Simulation summary

SmAsO4 (samarium orthoarsenate) (space group I41/amd) by HSE06 (remark: 4f levels left out) => calculated band gap 6.09 eV
Rb2AgF4 (space group I4/mmm) by r2SCAN => net spin moment 0.14 Bohr magnetons per atom
C15H15AsMoO3Si (space group P-1) by r²SCAN+rVV10 => ⟨q_Bader⟩(Mo) 1.30 e, ⟨q_Bader⟩(H) 0.05 e, ⟨q_Bader⟩(Si) 2.93 e, ⟨q_Bader⟩(C) -0.13 e, ⟨q_Bader⟩(As) 0.74 e, ⟨q_Bader⟩(O) -1.23 e
Ba2PtZn6 (space group P-3m1) by r2SCAN => absorption cross section per particle volume (C_abs/V) for a small sphere immersed in water, 400 to 700 nm 25 μm²/μm³, absorption cross section per particle volume (C_abs/V) for a small sphere immersed in water, 700 to 1350 nm 5.5 μm²/μm³
Na2InSbCl6 (space group R3) by r²SCAN+rVV10 => minimum Sb–Cl interatomic distance 2.59 Å, minimum Na–Cl interatomic distance 2.71 Å, minimum In–Cl interatomic distance 3.13 Å
YIr6Ge3Si (space group P-6m2) by r2SCAN => minimum Ir–Si interatomic distance 2.43 Å, minimum Ir–Ge interatomic distance 2.44 Å, minimum Y–Ge interatomic distance 3.07 Å
La3Ni2Sn4 (space group C2/m) by r2SCAN => ħω_p 2.64 eV, rms band velocity at the Fermi level 3.12 ×10⁵ m/s, bulk resistivity × electron mean free path 24.3 ×10⁻¹⁶ Ω m², min. plasma freq. 1.74 eV, max. plasma freq. 3.23 eV, ρ0λ along the best axis 17.7 ×10⁻¹⁶ Ω m²
Sr3NiRu2O9 (space group P-3m1) by r²SCAN+U => formation enthalpy -2.16 eV/atom